Calculated properties

Ba2MgAs2(100) slab in Cmc21, film thickness 9.1 Å by HSE06 -> calculated minimum direct energy gap 1.028 eV
Hf2GeN in P63/mmc, C_{N}, substituted fraction x = 1/8 by HSE06 -> substitutional energy 0.64 eV
SrPd2Si2, (100)-cut slab, approximately 8 Å thick, with Pt on the outermost Pd sites by HISS+SOC -> calculated energy band gap 0.00 eV
Y2Ni4CuP3 in P-4m2, v_{Y}[0], 40-atom cell, μi = μi(pure element) by MACE-MPA-0 (machine-learned potential) -> E_form 4.20 eV